Calculated properties

formula, case, method, mean 2D Young's modulus [N/m]
PbPSe₃, ultrathin sheet, DFT (r2SCAN), 16.11
SnGeS₂Se₂, ultrathin sheet, DFT-LDA, 71.91
WSSe, ultrathin sheet, DFT (PBE), 128.9
VTe2, sheet, PET-OMat-S (machine-learned potential), 51.67
MoSeTe, ultrathin sheet, PET-OMAD-S (machine-learned potential), 75.35
BN, sheet, PET-OMat-S (machine-learned potential), 270.9
molybdenum diselenide, ultrathin sheet, CHGNet 0.3.0 (machine-learned potential), 82.38
zirconium(IV) sulfide, ultrathin sheet, PET-MAD-S 1.6 (machine-learned potential), 74.03